Computed values

Q: What does DFT (r2SCAN) give for Nd3Mn4Sn4 (#71)?
A: The plasma frequency is 1.74 eV, the Fermi velocity vF (rms) is 2.24 ×10⁵ m/s, the ρλ is 39.8 ×10⁻¹⁶ Ω m², the smallest principal plasma frequency is 1.61 eV, the highest plasma frequency ωp in any direction is 1.82 eV and the resistivity–mean free path product along the best axis is 36.6 ×10⁻¹⁶ Ω m².

Q: What does r2SCAN+rVV10 give for La2ZnBi4 (#115)?
A: The plasma frequency is 4.71 eV, the Fermi velocity vF (rms) is 9.23 ×10⁵ m/s, the ρλ is 23.0 ×10⁻¹⁶ Ω m², the smallest principal plasma frequency is 2.20 eV, the highest plasma frequency ωp in any direction is 5.55 eV and the resistivity–mean free path product along the best axis is 17.4 ×10⁻¹⁶ Ω m².

Task: estimate the DFT (r2SCAN) result for LaYPt2Ge4 (Immm).
Answer: plasma frequency 3.41 eV, Fermi velocity vF (rms) 5.22 ×10⁵ m/s, ρλ 24.3 ×10⁻¹⁶ Ω m², smallest principal plasma frequency 2.45 eV, highest plasma frequency ωp in any direction 4.14 eV and resistivity–mean free path product along the best axis 18.1 ×10⁻¹⁶ Ω m²

Q: What does DFT (r2SCAN) give for Ca3Rh2As3 (Cmcm)?
A: The plasma frequency is 3.03 eV, the Fermi velocity vF (rms) is 3.88 ×10⁵ m/s, the ρλ is 23.3 ×10⁻¹⁶ Ω m², the smallest principal plasma frequency is 2.08 eV, the highest plasma frequency ωp in any direction is 4.30 eV and the resistivity–mean free path product along the best axis is 13.5 ×10⁻¹⁶ Ω m².

Task: estimate the DFT (r2SCAN) result for La2MgNi4As3 (P-4m2).
Answer: plasma frequency 3.28 eV, Fermi velocity vF (rms) 3.35 ×10⁵ m/s, ρλ 17.2 ×10⁻¹⁶ Ω m², smallest principal plasma frequency 2.78 eV, highest plasma frequency ωp in any direction 3.51 eV and resistivity–mean free path product along the best axis 14.8 ×10⁻¹⁶ Ω m²

Task: estimate the DFT (r2SCAN) result for Fe6AlSi5 (Immm).
Answer: plasma frequency 4.42 eV, Fermi velocity vF (rms) 7.56 ×10⁵ m/s, ρλ 19.2 ×10⁻¹⁶ Ω m², smallest principal plasma frequency 4.37 eV, highest plasma frequency ωp in any direction 4.45 eV and resistivity–mean free path product along the best axis 18.9 ×10⁻¹⁶ Ω m²

Task: estimate the r2SCAN+rVV10 result for NpSe3 (#11).
Answer: plasma frequency 0.48 eV, Fermi velocity vF (rms) 1.63 ×10⁵ m/s, ρλ 593 ×10⁻¹⁶ Ω m², smallest principal plasma frequency 0.01 eV, highest plasma frequency ωp in any direction 0.62 eV and resistivity–mean free path product along the best axis 348 ×10⁻¹⁶ Ω m²

Q: What does DFT (r2SCAN) give for Ti2Co2RhIrSi2 (P-4m2)?
A: The plasma frequency is 0.25 eV, the Fermi velocity vF (rms) is 1.22 ×10⁵ m/s, the smallest principal plasma frequency is 0.24 eV, the highest plasma frequency ωp in any direction is 0.25 eV and the degree of spin polarization of the current is 100 %.